Calculated properties

Ca2Mg6Y [P6/mmm] by DFT-PBEsol (remark: without LO-TO splitting) -> top zone-centre optical mode 241 cm-1
MgFeF4 [C2/c] by DFT-PBEsol (remark: without LO-TO splitting) -> top zone-centre optical mode 474 cm-1
MgZn6Ga2 [Immm] by DFT-PBEsol (remark: without LO-TO splitting) -> top zone-centre optical mode 232 cm-1
AgZnInSe3 [Cm] by DFT-PBEsol (remark: without LO-TO splitting) -> top zone-centre optical mode 227 cm-1
Mg5ZnGa6 [Immm] by SevenNet-l3i5 (machine-learned potential) (remark: without LO-TO splitting) -> top zone-centre optical mode 213 cm-1
Ta2WMo [P4mm] by DFT-PBEsol (remark: without LO-TO splitting) -> top zone-centre optical mode 249 cm-1
Hf2ZrSiC4 [P3m1] by DFT-PBEsol (remark: without LO-TO splitting) -> top zone-centre optical mode 812 cm-1
Ti2Pd3Ag [P4/mmm] by DFT-PBEsol (remark: without LO-TO splitting) -> top zone-centre optical mode 254 cm-1
Ti3MnPd4 [P4/mmm] by DFT-PBEsol (remark: without LO-TO splitting) -> top zone-centre optical mode 331 cm-1
Ti5Cu [Cmmm] by DFT-PBEsol (remark: without LO-TO splitting) -> top zone-centre optical mode 266 cm-1
BaCoNiP2 [I-4m2] by MACE-MPA-0 (machine-learned potential) (remark: without LO-TO splitting) -> top zone-centre optical mode 321 cm-1
MgSn2As2 [R-3m] by DFT-PBEsol (remark: without LO-TO splitting) -> top zone-centre optical mode 202 cm-1
Fe3Co2Pt4 [C2/m] by EAM (force field) (remark: without LO-TO splitting) -> top zone-centre optical mode 246 cm-1
BaPt3As [Cmcm] by MACE-MPA-0 (machine-learned potential) (remark: without LO-TO splitting) -> top zone-centre optical mode 201 cm-1
Ti2VSi3 [Amm2] by DFT-PBEsol (remark: without LO-TO splitting) -> top zone-centre optical mode 411 cm-1
V2TiMoO8 [Immm] by DFT-PBEsol (remark: without LO-TO splitting) -> top zone-centre optical mode 690 cm-1
InAl4Sb5 [I-4] by PET-OMat-S (machine-learned potential) (remark: without LO-TO splitting) -> top zone-centre optical mode 298 cm-1
ZrTa2Fe3 [P4/mmm] by EAM (force field) (remark: without LO-TO splitting) -> top zone-centre optical mode 248 cm-1
Na3NbSe4 [I-43m] by DFT-PBEsol (remark: without LO-TO splitting) -> top zone-centre optical mode 295 cm-1
La2AgGa10 [C2/m] by PET-OMAD-S (machine-learned potential) (remark: doubtful: this method may have relaxed the cell to another structure than the given one; without LO-TO splitting) -> top zone-centre optical mode 237 cm-1
TiNiAl6 [C2/m] by DFT-PBEsol (remark: without LO-TO splitting) -> top zone-centre optical mode 373 cm-1
LaFeAl4 [Pmma] by SevenNet-l3i5 (machine-learned potential) (remark: without LO-TO splitting) -> top zone-centre optical mode 434 cm-1
HfNiGe [P6_3mc] by PET-OMat-S (machine-learned potential) (remark: without LO-TO splitting) -> top zone-centre optical mode 250 cm-1
Au6GeBi2 [P-3m1] by PET-OMat-S (machine-learned potential) (remark: doubtful: it relaxed to a cell whose proportions differ from the given one's by over 8%; without LO-TO splitting) -> top zone-centre optical mode 174 cm-1
Zr4SiC2P [P-6m2] by PET-OMat-S (machine-learned potential) (remark: without LO-TO splitting) -> top zone-centre optical mode 512 cm-1
TaW3 [Immm] by EAM (force field) (remark: without LO-TO splitting) -> top zone-centre optical mode 219 cm-1
FeCo2Ni2 [I4mm] by DFT-PBEsol (remark: without LO-TO splitting) -> top zone-centre optical mode 300 cm-1
Co3Zn2Ge2 [R-3m] by MACE-MPA-0 (machine-learned potential) (remark: without LO-TO splitting) -> top zone-centre optical mode 264 cm-1
NbSn3S8 [C2/m] by rVV10 (remark: without LO-TO splitting) -> top zone-centre optical mode 311 cm-1
WTiO4 [P21] by MACE-MPA-0 (machine-learned potential) (remark: without LO-TO splitting) -> top zone-centre optical mode 583 cm-1
LaZrCu [Cmcm] by DFT-PBEsol (remark: without LO-TO splitting) -> top zone-centre optical mode 195 cm-1
NiCuIn4 [P4/mmm] by PET-OMat-S (machine-learned potential) (remark: without LO-TO splitting) -> top zone-centre optical mode 175 cm-1